First-principles data

crystal, system, theory, remark, result
amorphous In-Ga-Zn oxide (In:Ga:Zn = 10:1:1), "O atom (bonded to 3 In; 3.26 Å from the defect) at an O vacancy (charge +2; the missing O was bonded to 4 In; nearest metals In at 2.3 Å, In at 2.5 Å, In at 2.5 Å, In at 3.1 Å and In at 3.6 Å)", LAK on r²SCAN geometries, such values missed their lab check; a learned potential made the glass, quadrupole coupling C_Q of ¹⁷O 4.79 MHz
a-InGaO (In:Ga = 1:2), "O atom (bonded to 1 In and 2 Ga; 3.02 Å from the defect) at interstitial H (charge +1; as a hydroxyl; nearest metals Ga at 2.3 Å, Ga at 2.5 Å, Ga at 2.6 Å, In at 2.8 Å and In at 2.9 Å)", LAK on r²SCAN geometries, such values missed their lab check; a learned potential made the glass, quadrupole coupling C_Q of ¹⁷O 3.60 MHz
a-InGaO (In:Ga = 2:1), "O atom (bonded to 2 In and 1 Ga; 2.53 Å from the defect) at an O vacancy holding one H (charge -1; as H on metal; the missing O was bonded to 2 In and 2 Ga; nearest metals In at 1.9 Å, Ga at 2.1 Å, In at 2.2 Å, Ga at 2.3 Å and Ga at 3.4 Å)", LAK on r²SCAN geometries, "such values missed their lab check; a learned potential made the glass; it may ionize in a larger cell; metals trap two of the electrons, and in HSE06 such forms are almost never as stable as charge +1; includes a lasting rearrangement of the glass", quadrupole coupling C_Q of ¹⁷O 4.84 MHz
amorphous-phase In₂O₃, "O atom (bonded to 4 In at 2.12 to 2.35 Å), defect-free, melt-quenched sample 7", LAK on r²SCAN geometries, such values missed their lab check; a learned potential made the glass, quadrupole coupling C_Q of ¹⁷O 1.04 MHz
amorphous 1:3:6 indium-gallium-zinc oxide, "O atom (neighbours Ga at 1.87 Å (which has 4 O), Zn at 1.99 Å (4 O), Zn at 2.02 Å (4 O), Zn at 2.26 Å (3 O); 3.45 Å from the defect) at an O vacancy (charge 0; the missing O was bonded to 4 Zn; nearest metals Zn at 1.6 Å, Zn at 1.8 Å, Zn at 1.8 Å, Zn at 2.9 Å and Zn at 3.1 Å)", LAK on r²SCAN geometries, "such values missed their lab check; a learned potential made the glass; the sign means little, as η is near 1", quadrupole coupling C_Q of ¹⁷O -1.54 MHz; field-gradient asymmetry η 0.99
amorphous In-Ga-Zn oxide (In:Ga:Zn = 1:4:1), "O atom (neighbours Ga at 1.86 Å (which has 5 O), Ga at 1.87 Å (5 O), Ga at 1.94 Å (5 O); 2.64 Å from the defect) at an O vacancy (charge 0; the missing O was bonded to 1 In, 1 Ga and 1 Zn; nearest metals In at 2.3 Å, Zn at 2.3 Å, Ga at 2.6 Å, Ga at 2.6 Å and Zn at 3.2 Å)", r2SCAN, "such values missed their lab check; a learned potential made the glass; it may ionize in a larger cell; includes a lasting rearrangement of the glass; the sign means little, as η is near 1", quadrupole coupling C_Q of ¹⁷O -3.84 MHz; field-gradient asymmetry η 0.91
a-GaZnO (Ga:Zn = 2:1), "O atom (bonded to 2 Ga and 2 Zn at 1.85 to 2.11 Å), defect-free, melt-quenched sample 7", r²SCAN with semicore states, such values missed their lab check; a learned potential made the glass, quadrupole coupling C_Q of ¹⁷O 3.17 MHz
a-GaZnO (Ga:Zn = 1:5), "O atom (bonded to 1 Ga and 3 Zn; 3.18 Å from the defect) at an O vacancy holding one H (charge -1; as H on metal; the missing O was bonded to 4 Zn; nearest metals Zn at 1.6 Å, Zn at 1.7 Å, Zn at 1.7 Å, Zn at 2.2 Å and Zn at 3.5 Å)", HSE06 on r²SCAN geometries, "such values missed their lab check; a learned potential made the glass; metals trap two of the electrons, and in HSE06 such forms are almost never as stable as charge +1", quadrupole coupling C_Q of ¹⁷O -3.58 MHz
amorphous-phase InGaZnO₄, "O atom (bonded to 1 Ga and 2 Zn; 2.63 Å from the defect) at an O vacancy with one H 2.1 Å away (charge -1; as H on metal; the missing O was bonded to 1 Ga and 2 Zn; the metals nearest to the vacant site are Zn at 1.4 Å, Ga at 1.6 Å, Zn at 2.8 Å, Zn at 3.4 Å and Zn at 3.6 Å)", HSE06 on r²SCAN geometries, "such values missed their lab check; a learned potential made the glass; metals trap two of the electrons, and in HSE06 such forms are almost never as stable as charge +1", quadrupole coupling C_Q of ¹⁷O 5.90 MHz
a-InZnO (In:Zn = 1:3), "O atom (bonded to 5 Zn; to 4 Zn without the defect; 3.86 Å from the defect) at an O vacancy (charge +2; the missing O was bonded to 1 In and 3 Zn; nearest metals Zn at 2.1 Å, Zn at 2.1 Å, In at 2.5 Å, Zn at 2.8 Å and In at 3.3 Å)", LAK on r²SCAN geometries, such values missed their lab check; a learned potential made the glass, quadrupole coupling C_Q of ¹⁷O 2.35 MHz
a-InGaO (In:Ga = 1:5), "O atom (bonded to 1 In and 2 Ga at 1.82 to 2.13 Å), defect-free, melt-quenched sample 4", LAK on r²SCAN geometries, such values missed their lab check; a learned potential made the glass, quadrupole coupling C_Q of ¹⁷O 4.68 MHz
amorphous 3:2:1 indium-gallium-zinc oxide, "O atom (bonded to 3 In and 1 Zn; 2.97 Å from the defect) at an O vacancy (charge 0; the missing O was bonded to 2 In, 1 Ga and 1 Zn; nearest metals Ga at 1.5 Å, In at 2.1 Å, In at 2.6 Å, Zn at 2.9 Å and Zn at 3.0 Å)", LAK on r²SCAN geometries, such values missed their lab check; a learned potential made the glass, quadrupole coupling C_Q of ¹⁷O -3.46 MHz
amorphous-phase Ga₂O₃, "O atom (bonded to 3 Ga; 2.74 Å from the defect) (the lower in coupling of 2 such) at interstitial H (charge -1; as H on metal; nearest metals Ga at 1.6 Å, Ga at 1.8 Å, Ga at 2.8 Å, Ga at 2.8 Å and Ga at 3.0 Å)", r2SCAN, such values missed their lab check; a learned potential made the glass; usually not the lowest form at this charge; includes a lasting rearrangement of the glass, quadrupole coupling C_Q of ¹⁷O 4.82 MHz; field-gradient asymmetry η 0.75
amorphous 2:3:1 indium-gallium-zinc oxide, "O atom (bonded to 1 In and 2 Ga; to 3 Ga without the defect; 2.80 Å from the defect) at an O vacancy (charge +2; the missing O was bonded to 1 In and 2 Ga; nearest metals Ga at 2.0 Å, In at 2.0 Å, Ga at 3.0 Å, Ga at 3.1 Å and Ga at 3.5 Å)", LAK on r²SCAN geometries, such values missed their lab check; a learned potential made the glass, quadrupole coupling C_Q of ¹⁷O 5.33 MHz
amorphous Ga-Zn oxide (Ga:Zn = 5:1), "O atom (bonded to 3 Ga at 1.86 to 1.90 Å), defect-free, quenched sample 5", r²SCAN with semicore states, such values missed their lab check; a learned potential made the glass, quadrupole coupling C_Q of ¹⁷O 6.25 MHz
amorphous 1:1:4 indium-gallium-zinc oxide, "O atom (bonded to 2 Ga and 1 Zn at 1.83 to 1.95 Å), defect-free, melt-quenched sample 5", LAK on r²SCAN geometries, "such values missed their lab check; a learned potential made the glass; the sign means little, as η is near 1", quadrupole coupling C_Q of ¹⁷O -3.55 MHz
amorphous In-Zn oxide (In:Zn = 1:5), "O atom (bonded to 1 In and 3 Zn; 3.06 Å from the defect) at an O vacancy (charge 0; the missing O was bonded to 1 In and 3 Zn; nearest metals Zn at 1.7 Å, Zn at 1.9 Å, Zn at 2.0 Å, In at 2.6 Å and Zn at 3.1 Å)", HSE06 on r²SCAN geometries, such values missed their lab check; a learned potential made the glass; it may ionize in a larger cell, quadrupole coupling C_Q of ¹⁷O 2.02 MHz
a-InGaO (In:Ga = 1:1), "O atom (bonded to 3 Ga; 3.76 Å from the defect) at interstitial H (charge +1; as a hydroxyl; nearest metals Ga at 2.4 Å, Ga at 2.5 Å, Ga at 2.5 Å, Ga at 2.6 Å and In at 3.2 Å)", HSE06 on r²SCAN geometries, such values missed their lab check; a learned potential made the glass, quadrupole coupling C_Q of ¹⁷O 5.12 MHz
a-InZnO (In:Zn = 1:2), "O atom (bonded to 1 In and 3 Zn; 3.53 Å from the defect) (the lower in coupling of 2 such) at an O vacancy holding one H (charge +1; as H on metal; the missing O was bonded to 4 Zn; nearest metals Zn at 1.9 Å, Zn at 1.9 Å, Zn at 2.4 Å, Zn at 3.1 Å and Zn at 3.2 Å)", LAK on r²SCAN geometries, such values missed their lab check; a learned potential made the glass, quadrupole coupling C_Q of ¹⁷O -1.37 MHz
amorphous Ga-Zn oxide (Ga:Zn = 1:1), "O atom (bonded to 2 Ga and 1 Zn at 1.87 to 1.95 Å), defect-free, quenched sample 8", r²SCAN with semicore states, such values missed their lab check; a learned potential made the glass, quadrupole coupling C_Q of ¹⁷O 5.70 MHz
amorphous 1:3:2 indium-gallium-zinc oxide, "O atom (bonded to 1 In, 2 Ga and 1 Zn; 2.82 Å from the defect) at interstitial H (charge -1; as a hydroxyl; nearest metals Ga at 2.3 Å, Zn at 2.5 Å, Zn at 3.0 Å, In at 3.2 Å and Zn at 3.4 Å)", HSE06 on r²SCAN geometries, "such values missed their lab check; a learned potential made the glass; metals trap two of the electrons, and in HSE06 such forms are almost never as stable as charge +1; the sign means little, as η is near 1", quadrupole coupling C_Q of ¹⁷O 3.39 MHz
amorphous In-Zn oxide (In:Zn = 1:1), "O atom (bonded to 1 In and 3 Zn; 2.59 Å from the defect) at an O vacancy with one H 2.2 Å away (charge -1; as H on metal; the missing O was bonded to 2 In and 1 Zn; the metals nearest to the vacant site are Zn at 1.7 Å, In at 1.7 Å, In at 1.9 Å, Zn at 3.1 Å and Zn at 3.5 Å)", LAK on r²SCAN geometries, "such values missed their lab check; a learned potential made the glass; it may ionize in a larger cell; metals trap two of the electrons, and in HSE06 such forms are almost never as stable as charge +1", quadrupole coupling C_Q of ¹⁷O 3.53 MHz
a-InZnO (In:Zn = 2:1), "O atom (bonded to 4 In at 2.05 to 2.34 Å), defect-free, melt-quenched sample 8", r²SCAN with semicore states, "such values missed their lab check; a learned potential made the glass; the sign means little, as η is near 1", quadrupole coupling C_Q of ¹⁷O -1.54 MHz
a-InGaO (In:Ga = 3:1), "O atom (bonded to 3 In at 2.06 to 2.09 Å) (the higher in coupling of 2 such), defect-free, melt-quenched sample 7", r²SCAN with semicore states, such values missed their lab check; a learned potential made the glass, quadrupole coupling C_Q of ¹⁷O 5.46 MHz